gaseous YI2, name: yttrium diiodide by ωB97M-V//ωB97X-D3(BJ) => Y 5s share of the orbital emptied by vertical ionization 56 %, Y 4d share of the orbital emptied by vertical ionization 28 %, share of the orbital emptied by vertical ionization that lies outside the free atoms' occupied shells 14 %, root-mean-square radius of the orbital emptied by vertical ionization 1.9 Å
gaseous Y(OMe)2, name: dimethoxoyttrium by ωB97M-V//ωB97X-D3(BJ) => Y 5s share of the orbital emptied by vertical ionization 72 %, Y 4d share of the orbital emptied by vertical ionization 13 %, share of the orbital emptied by vertical ionization that lies outside the free atoms' occupied shells 13 %, root-mean-square radius of the orbital emptied by vertical ionization 2.1 Å
gaseous YF2, name: yttrium difluoride by ωB97M-V//ωB97X-D3(BJ) => Y 5s share of the orbital emptied by vertical ionization 71 %, Y 4d share of the orbital emptied by vertical ionization 13 %, share of the orbital emptied by vertical ionization that lies outside the free atoms' occupied shells 15 %, root-mean-square radius of the orbital emptied by vertical ionization 2.0 Å
gaseous YCp, name: (cyclopentadienyl)yttrium by ωB97M-V//ωB97X-D3(BJ) (remark: a ground state's spin is unsure) => Y 5s share of the orbital emptied by vertical ionization 84 %, Y 4d share of the orbital emptied by vertical ionization 8 %, share of the orbital emptied by vertical ionization that lies outside the free atoms' occupied shells 7 %, root-mean-square radius of the orbital emptied by vertical ionization 2.2 Å